Computed values

- Ru-Rh-Sn compound Ru3RhSn8 (P422), (100)-plane biaxial strain: +1%: MACE-MPA-0 (machine-learned potential) minimum optical phonon frequency ω_min at the Γ point (imaginary modes negative) 61.46 1/cm
- zirconium niobium tungsten germanide ZrNbW2Ge2 (P4mm): r2SCAN meta-GGA ρ_calc 11.30 g/cm^3, average distance from each atom to its closest neighbor 2.700 Å, a 3.767 Å, cell length c 7.215 Å, mean bond length between the W site and its 8 nearest neighbours 2.690 Å
- Y-Pd-Al compound YPd2Al3 (P6/mmm): HSE06 hybrid DFT (remark: without LO-TO splitting) top zone-centre optical mode 444 1/cm
- Ti-Cu-Al compound Ti2CuAl3 (R-3m): TM atomic volume 14.9 Å^3/atom